CsCu2Br3 (space group Cmcm), (111) surface by r2SCAN+rVV10 (remark: perhaps lowered by a distortion) -> surface energy 0.29 J m-2